DFT results

| formula | symmetry | method | result |
|---|---|---|---|
| Ba₂CoCuN | P4/mmm, tetragonal | r2SCAN meta-GGA | plasma frequency 3.15 eV; rms Fermi velocity 4.42 ×10⁵ m/s; resistivity times mean free path 23.9 ×10⁻¹⁶ Ω m²; lowest plasma frequency 2.85 eV; highest plasma frequency 3.30 eV; resistivity times mean free path along best axis 21.9 ×10⁻¹⁶ Ω m² |
| Rb₃Ag₂SnCl₉ | P3̄m1, trigonal | r²SCAN+rVV10 | plasma frequency 0.46 eV; rms Fermi velocity 2.13 ×10⁵ m/s; resistivity times mean free path 587 ×10⁻¹⁶ Ω m²; lowest plasma frequency 0.40 eV; highest plasma frequency 0.49 eV; resistivity times mean free path along best axis 535 ×10⁻¹⁶ Ω m² |
| CeNiP2 | I-4m2 | r2SCAN meta-GGA | plasma frequency 2.14 eV; rms Fermi velocity 2.46 ×10⁵ m/s; resistivity times mean free path 27.8 ×10⁻¹⁶ Ω m²; lowest plasma frequency 1.98 eV; highest plasma frequency 2.21 eV; resistivity times mean free path along best axis 25.9 ×10⁻¹⁶ Ω m² |
| CaYGa | Cmcm | r2SCAN meta-GGA | plasma frequency 2.76 eV; rms Fermi velocity 3.72 ×10⁵ m/s; resistivity times mean free path 27.4 ×10⁻¹⁶ Ω m²; lowest plasma frequency 2.03 eV; highest plasma frequency 3.06 eV; resistivity times mean free path along best axis 22.0 ×10⁻¹⁶ Ω m² |
| ZrGa₃Al₂ | Cmmm, orthorhombic | r2SCAN meta-GGA | plasma frequency 5.46 eV; rms Fermi velocity 6.97 ×10⁵ m/s; resistivity times mean free path 12.5 ×10⁻¹⁶ Ω m²; lowest plasma frequency 4.92 eV; highest plasma frequency 5.99 eV; resistivity times mean free path along best axis 9.75 ×10⁻¹⁶ Ω m² |
| AuSn₄As₃ | R3m, rhombohedral | r²SCAN+rVV10 | plasma frequency 2.65 eV; rms Fermi velocity 5.89 ×10⁵ m/s; resistivity times mean free path 45.3 ×10⁻¹⁶ Ω m²; lowest plasma frequency 1.20 eV; highest plasma frequency 3.14 eV; resistivity times mean free path along best axis 33.3 ×10⁻¹⁶ Ω m² |
| SmCoIn₅ | P4/mmm, tetragonal | r2SCAN meta-GGA | plasma frequency 4.39 eV; rms Fermi velocity 7.44 ×10⁵ m/s; resistivity times mean free path 19.4 ×10⁻¹⁶ Ω m²; lowest plasma frequency 3.42 eV; highest plasma frequency 4.81 eV; resistivity times mean free path along best axis 16.3 ×10⁻¹⁶ Ω m² |
| Sr₃GaAlGe₂ | Imm2, orthorhombic | r2SCAN meta-GGA | plasma frequency 2.37 eV; rms Fermi velocity 4.72 ×10⁵ m/s; resistivity times mean free path 43.5 ×10⁻¹⁶ Ω m²; lowest plasma frequency 0.83 eV; highest plasma frequency 3.00 eV; resistivity times mean free path along best axis 25.4 ×10⁻¹⁶ Ω m² |
| CaMnGa₄ | Pmma, orthorhombic | r2SCAN meta-GGA | plasma frequency 2.84 eV; rms Fermi velocity 3.71 ×10⁵ m/s; resistivity times mean free path 24.7 ×10⁻¹⁶ Ω m²; lowest plasma frequency 2.49 eV; highest plasma frequency 3.04 eV; resistivity times mean free path along best axis 21.6 ×10⁻¹⁶ Ω m² |
| UPd₅Al₂ | I4/mmm, tetragonal | r2SCAN meta-GGA | plasma frequency 3.38 eV; rms Fermi velocity 3.28 ×10⁵ m/s; resistivity times mean free path 19.3 ×10⁻¹⁶ Ω m²; lowest plasma frequency 2.60 eV; highest plasma frequency 3.72 eV; resistivity times mean free path along best axis 15.5 ×10⁻¹⁶ Ω m² |
| Y₂IrAg | Fm3̄m, cubic | r2SCAN meta-GGA | plasma frequency 4.97 eV; rms Fermi velocity 6.01 ×10⁵ m/s; resistivity times mean free path 12.2 ×10⁻¹⁶ Ω m² |
| Ca₂NiB₁₀ | Pbam, orthorhombic | r2SCAN meta-GGA | plasma frequency 1.45 eV; rms Fermi velocity 3.62 ×10⁵ m/s; resistivity times mean free path 88.7 ×10⁻¹⁶ Ω m²; lowest plasma frequency 1.11 eV; highest plasma frequency 1.76 eV; resistivity times mean free path along best axis 62.1 ×10⁻¹⁶ Ω m² |
| CaFeZr₂N₄ | Cmcm, orthorhombic | r2SCAN meta-GGA | plasma frequency 1.92 eV; rms Fermi velocity 2.53 ×10⁵ m/s; resistivity times mean free path 36.4 ×10⁻¹⁶ Ω m²; lowest plasma frequency 1.36 eV; highest plasma frequency 2.41 eV; resistivity times mean free path along best axis 26.4 ×10⁻¹⁶ Ω m² |
| AgCuCr₄Se₈ | F4̄3m, cubic | r2SCAN meta-GGA | plasma frequency 2.10 eV; rms Fermi velocity 3.01 ×10⁵ m/s; resistivity times mean free path 37.1 ×10⁻¹⁶ Ω m²; spin polarisation of current 12 % |
| Nb₄InC₂Bi | P6̄m2, hexagonal | r2SCAN meta-GGA | plasma frequency 4.26 eV; rms Fermi velocity 5.11 ×10⁵ m/s; resistivity times mean free path 15.0 ×10⁻¹⁶ Ω m²; lowest plasma frequency 2.57 eV; highest plasma frequency 4.90 eV; resistivity times mean free path along best axis 11.7 ×10⁻¹⁶ Ω m² |
| MgFe₄Al₈ | I4/mmm, tetragonal | r2SCAN meta-GGA | plasma frequency 4.21 eV; rms Fermi velocity 4.68 ×10⁵ m/s; resistivity times mean free path 14.5 ×10⁻¹⁶ Ω m²; lowest plasma frequency 3.22 eV; highest plasma frequency 4.63 eV; resistivity times mean free path along best axis 12.3 ×10⁻¹⁶ Ω m² |
| Hf₆PtSn₂ | P6̄2m, hexagonal | r2SCAN meta-GGA | plasma frequency 4.10 eV; rms Fermi velocity 4.81 ×10⁵ m/s; resistivity times mean free path 14.2 ×10⁻¹⁶ Ω m²; lowest plasma frequency 2.03 eV; highest plasma frequency 6.49 eV; resistivity times mean free path along best axis 5.78 ×10⁻¹⁶ Ω m² |
| U₃Sb₄ | I4̄3d, cubic | r²SCAN+rVV10 | plasma frequency 1.21 eV; rms Fermi velocity 1.54 ×10⁵ m/s; resistivity times mean free path 55.7 ×10⁻¹⁶ Ω m²; spin polarisation of current 14 % |
| Pd₄CuAs₂ | P4/mmm, tetragonal | r2SCAN meta-GGA | plasma frequency 5.01 eV; rms Fermi velocity 4.36 ×10⁵ m/s; resistivity times mean free path 9.81 ×10⁻¹⁶ Ω m²; lowest plasma frequency 4.82 eV; highest plasma frequency 5.37 eV; resistivity times mean free path along best axis 9.62 ×10⁻¹⁶ Ω m² |
| Gd₃Sn₇ | Cmmm, orthorhombic | r2SCAN meta-GGA | plasma frequency 3.61 eV; rms Fermi velocity 5.99 ×10⁵ m/s; resistivity times mean free path 25.0 ×10⁻¹⁶ Ω m²; lowest plasma frequency 2.41 eV; highest plasma frequency 4.29 eV; resistivity times mean free path along best axis 19.2 ×10⁻¹⁶ Ω m² |
| Y₃Ag₄SnS₈ | R3̄m, rhombohedral | r2SCAN meta-GGA | plasma frequency 2.22 eV; rms Fermi velocity 6.61 ×10⁵ m/s; resistivity times mean free path 68.1 ×10⁻¹⁶ Ω m²; lowest plasma frequency 1.56 eV; highest plasma frequency 2.48 eV; resistivity times mean free path along best axis 55.6 ×10⁻¹⁶ Ω m² |
| La₂Ni₄GeAs₃ | P4̄m2, tetragonal | r2SCAN meta-GGA | plasma frequency 3.67 eV; rms Fermi velocity 4.04 ×10⁵ m/s; resistivity times mean free path 15.7 ×10⁻¹⁶ Ω m²; lowest plasma frequency 2.72 eV; highest plasma frequency 4.06 eV; resistivity times mean free path along best axis 12.9 ×10⁻¹⁶ Ω m² |
| Sr₅Pd₃ | I4/mcm, tetragonal | r2SCAN meta-GGA | plasma frequency 2.09 eV; rms Fermi velocity 3.47 ×10⁵ m/s; resistivity times mean free path 41.9 ×10⁻¹⁶ Ω m²; lowest plasma frequency 1.83 eV; highest plasma frequency 2.53 eV; resistivity times mean free path along best axis 27.8 ×10⁻¹⁶ Ω m² |
| Fe₂RhPt | Cmmm, orthorhombic | r2SCAN meta-GGA | plasma frequency 4.26 eV; rms Fermi velocity 4.17 ×10⁵ m/s; resistivity times mean free path 12.0 ×10⁻¹⁶ Ω m²; lowest plasma frequency 3.26 eV; highest plasma frequency 5.73 eV; resistivity times mean free path along best axis 6.95 ×10⁻¹⁶ Ω m² |
| Zr3NiPdAuAl3 | P-6 | r2SCAN meta-GGA | plasma frequency 2.57 eV; rms Fermi velocity 2.91 ×10⁵ m/s; resistivity times mean free path 23.2 ×10⁻¹⁶ Ω m²; lowest plasma frequency 1.69 eV; highest plasma frequency 3.76 eV; resistivity times mean free path along best axis 11.3 ×10⁻¹⁶ Ω m² |
| Ti₆PdSe₂ | P6̄2m, hexagonal | r2SCAN meta-GGA | plasma frequency 2.72 eV; rms Fermi velocity 3.13 ×10⁵ m/s; resistivity times mean free path 21.8 ×10⁻¹⁶ Ω m²; lowest plasma frequency 1.44 eV; highest plasma frequency 4.25 eV; resistivity times mean free path along best axis 9.31 ×10⁻¹⁶ Ω m² |
| Y₃PdAg₂ | P4/mmm, tetragonal | r2SCAN meta-GGA | plasma frequency 5.13 eV; rms Fermi velocity 5.84 ×10⁵ m/s; resistivity times mean free path 11.6 ×10⁻¹⁶ Ω m²; lowest plasma frequency 4.66 eV; highest plasma frequency 5.35 eV; resistivity times mean free path along best axis 10.7 ×10⁻¹⁶ Ω m² |
| HfCo₅P₂ | Immm, orthorhombic | r2SCAN meta-GGA | plasma frequency 2.35 eV; rms Fermi velocity 2.24 ×10⁵ m/s; resistivity times mean free path 21.3 ×10⁻¹⁶ Ω m²; lowest plasma frequency 1.50 eV; highest plasma frequency 2.98 eV; resistivity times mean free path along best axis 13.0 ×10⁻¹⁶ Ω m² |
| CsK4Pd3F12 | Im-3 | r2SCAN meta-GGA | plasma frequency 0.35 eV; rms Fermi velocity 0.38 ×10⁵ m/s; resistivity times mean free path 163 ×10⁻¹⁶ Ω m²; spin polarisation of current -100 % |
| ordered Ca₄Sb₂.₅As₀.₅ | I4̄, tetragonal | r²SCAN+rVV10 | plasma frequency 1.92 eV; rms Fermi velocity 2.44 ×10⁵ m/s; resistivity times mean free path 37.1 ×10⁻¹⁶ Ω m²; lowest plasma frequency 1.85 eV; highest plasma frequency 1.96 eV; resistivity times mean free path along best axis 35.0 ×10⁻¹⁶ Ω m² |
| Rh₂NiAl | P4/mmm, tetragonal | r2SCAN meta-GGA | plasma frequency 2.88 eV; rms Fermi velocity 2.04 ×10⁵ m/s; resistivity times mean free path 15.1 ×10⁻¹⁶ Ω m²; lowest plasma frequency 2.37 eV; highest plasma frequency 3.10 eV; resistivity times mean free path along best axis 13.4 ×10⁻¹⁶ Ω m² |
| TbCo₉Si₂ | I4₁/amd, tetragonal | r2SCAN meta-GGA | plasma frequency 2.42 eV; rms Fermi velocity 1.96 ×10⁵ m/s; resistivity times mean free path 22.1 ×10⁻¹⁶ Ω m²; lowest plasma frequency 2.41 eV; highest plasma frequency 2.44 eV; resistivity times mean free path along best axis 21.8 ×10⁻¹⁶ Ω m² |